First-principles data

Formula & System & Functional & Maximum attractive force on the departing F atom [eV/Å] & F rise at F_max [Å] & Trajectory angle to the surface normal upon detachment of the fluorine [degrees] & Lateral translational energy of F upon detachment from the surface [eV] & Lattice kinetic energy as the departing F atom clears the slab [eV] & Largest displacement of any substrate atom when the fluorine atom breaks free of the surface [Å] \\
\hline
F/TiN(100) at a coverage of 22.4 atoms/nm² on the initially bare surface & recoil ejection of F from the surface, single recoil event of 5.929 eV, outermost F knocked outward at 0° to the surface normal, 1 F-Ti bond to the substrate, 0.71 nm² supercell at 0 K & r²SCAN molecular dynamics & 4.20 & 0.45 & 0 & 0.00 & 0.38 & 0.25 \\